La4Ni4As2SbP [Imm2] / GGA-PBEsol / formation energy per atom: -1.06 eV atom⁻¹
Cs2KRbTe2 [P-4m2] / GGA-PBEsol (remark: without LO-TO splitting) / ω_max(Γ): 92 cm^-1
Zr3MoRu2 [P4/mmm] / PET-OMat-S (machine-learned potential) / lowest Γ-point phonon frequency excluding acoustic modes (imaginary reported as negative): 75.08 cm^-1
MgZn2O3 [P3m1], at 10 GPa / rigid-ion Morse (force field) / V/N: 11.1 Å³ per atom
CaLa2HfO6 [R3] / GGA-PBEsol / harmonic average of the effective mass of holes over crystal directions: 2.137 mₑ / G_Hill: 56.98 GPa / Hill Young's modulus EH: 146.5 GPa / elastic stiffness c11: 240.1 GPa / elastic stiffness c12: 119.0 GPa
Pd2CuIn [P4/mmm] / GGA-PBEsol / electronic DOS in a window of about ±0.2 eV centered on the Fermi energy: 0.233 states/eV per atom / avg. Fermi velocity vF: 6.581 10⁵ m/s / G_Hill: 64.40 GPa / Hill Young's modulus EH: 170.7 GPa / elastic stiffness c11: 223.1 GPa / elastic stiffness c12: 126.1 GPa
Ti3Pt2NiGa3 [P-62m] / HSE06 (remark: doubtful: it includes the strain energy of another functional's geometry) / formation energy per atom: -0.85 eV atom⁻¹
CdZn5Se6 [P3m1], on the lattice of MgZn5Se6 / GGA-PBEsol / lowest Γ-point phonon frequency excluding acoustic modes (imaginary reported as negative): 26.97 cm^-1
O [P42/mnm] / QSGW / calculated band gap: 10.12 eV
RbKNaP [F-43m] / SCAN+rVV10 / V/N: 27.5 Å³ per atom
NiPd3O4 [Fmmm] / GGA-PBEsol / V/N: 11.6 Å³ per atom
B3 MgTe, +1.6% biaxial strain in the (001) plane / DD-RSH-CAM / calculated band gap: 3.49 eV; vs experiment: unstrained MgTe (zincblende, F-43m): band gap 3.4 eV (direct, low temperature)
Sr2Ag2PSb [Amm2] / HSE12s / V/N: 26.2 Å³ per atom
Hg3ZnSeTe3 [Pmm2] / optB88-vdW / calculated band gap: 0.00 eV
Fr2Ga2P2O [C2/m] / AM05 / calculated lowest direct bandgap: 1.101 eV
RbAsS2 [Cc] / SCAN+rVV10 / V/N: 30.8 Å³ per atom